DFT results

GGA-PBE gives CuInAl (110) (F-43m, #216) (film 8.6 angstroms in thickness) a workfunction of 4.41 eV. r2SCAN+D3(BJ) gives the Br<sub>Se</sub> defect (next to 3 Ti) in MoTiSe<sub>2</sub>Te<sub>2</sub> (P3m1, #156) (site fraction 1/8) a lattice parameter a of 3.502 Å, a c lattice constant of 13.47 Å, a mean distance between the dopant and its 3 nearest neighbours of 2.651 Å and a relative change in mean atomic volume of 0.328 %. DFT-LDA gives a nanosheet of rhombohedral boron nitride (1 layer thick) (remark: doubtful: it includes the strain energy of another functional's geometry) an enthalpy of formation of -1.66 eV per atom. r²SCAN gives a neutral B interstitial in C15 HfZn2 (Fd-3m) (24-atom cell, Hf-rich) an E<sub>form</sub> of 1.32 eV. DFT-LDA gives the (001) surface of rock-salt LuBi (Fm-3m) (12.5 Å film) a DOS near E<sub>F</sub> (about ±0.2 eV) of 0.132 states/eV per atom. PW91 predicts that ordered Hf<sub>0.5</sub>Ti<sub>0.5</sub>O<sub>2</sub> (100) (I-4m2, #119) (film 7.8 angstroms in thickness) (remark: doubtful: it includes the strain energy of another functional's geometry) has a surface energy γ of 0.66 J/m². PBE0@PBE gives ordered Sr<sub>0.5</sub>Ca<sub>0.5</sub>H<sub>2</sub> (100) (Pmn2<sub>1</sub>, #31) (film 7.5 angstroms in thickness) a computed lowest direct bandgap of 4.851 eV. GGA-PBE gives the (010) surface of AgAlSeTe (Cc) (13.2 Å film) an ionisation energy of 5.43 eV. GGA-PBE predicts that the neutral Va<sub>Cd</sub> defect (site 2 of 2) in MgCd<sub>2</sub>ZnSe<sub>4</sub> (I-4, #82) (32-atom simulation cell) has an average displacement of first-nearest-neighbor atoms away from the defect site of -0.033 Å and a largest displacement magnitude among host-lattice atoms of 0.079 Å. GGA-PBEsol predicts that Pb<sub>3</sub>Sn<sub>2</sub>Se<sub>3</sub>S<sub>2</sub> (Cm, #8) has a cell volume per atom of 26.5 Å³ per atom. GGA-PBEsol predicts that LaCuAl<sub>3</sub> (I4mm, #107) has a cell volume per atom of 19.2 Å³ per atom. GGA-PBEsol predicts that Hf<sub>2</sub>CoNi<sub>3</sub>Si<sub>4</sub> (Cm, #8) has a cell volume per atom of 13.2 Å³ per atom.